DFT results

[PBEsol] tetragonal intermetallic MnAl4 (I4/m): a = 6.229 angstrom, lattice parameter c = 3.645 angstrom, ρ_calc = 3.825 g/cm3, mean nearest-neighbour distance = 2.633 angstrom, shortest interatomic distance = 2.627 angstrom [expt.: MnAl4 (phase not stated): density = 3.624 g/cm³ (X-ray)]
[optPBE-vdW] tetragonal strontium ruthenium iron oxide Sr4RuFe3O12 (P4/mmm), neutral oxygen self-interstitial, 40-atom supercell, referenced to the pure elements (remark: doubtful: it includes the strain energy of another functional's geometry): defect formation enthalpy ΔHf = 3.08 eV